{"compound": "tetragonal BaZn2Sb2", "space_group": "I4/mmm", "system": "tellurium-on-antimony substitution (TeSb), 1 in 10", "method": "HISS", "average DOS within approximately ±0.4 eV of the Fermi level [states/eV per atom]": 0.133}
{"compound": "tetragonal HfCo2Al5", "space_group": "I4/mmm", "system": "gold-on-cobalt substitution (AuCo), 1 in 8", "method": "r²SCAN", "average DOS within approximately ±0.4 eV of the Fermi level [states/eV per atom]": 0.377}
{"compound": "hexagonal Ti4SiC2Sb", "space_group": "P-6m2", "system": "neutral antimony antisite on the titanium site (SbTi) (site 1 of 2), 32-atom cell", "method": "LAK", "average DOS within approximately ±0.4 eV of the Fermi level [states/eV per atom]": 0.478}
{"compound": "tetragonal SrNiSnGe2", "space_group": "I4mm", "system": "neutral strontium-site vacancy (VSr), 25-atom cell", "method": "HISS", "average DOS within approximately ±0.4 eV of the Fermi level [states/eV per atom]": 0.308}
{"compound": "rhombohedral Ti4NbC3N2", "space_group": "R-3m", "system": "neutral niobium-site vacancy (VNb), 40-atom cell", "method": "HSE06", "average DOS within approximately ±0.4 eV of the Fermi level [states/eV per atom]": 0.185}
{"compound": "cubic Laves phase TiCr2", "method": "LDA", "average DOS within approximately ±0.4 eV of the Fermi level [states/eV per atom]": 0.697}
{"compound": "tetragonal ordered In0.5Ga0.5Se", "space_group": "P4/mmm", "method": "GAM", "average DOS within approximately ±0.4 eV of the Fermi level [states/eV per atom]": 0.468}
{"compound": "Sr2PbGe2", "space_group": "Cmmm", "system": "neutral Ge-on-Pb antisite, 30-atom cell", "method": "GGA-PBEsol", "average DOS within approximately ±0.4 eV of the Fermi level [states/eV per atom]": 0.408}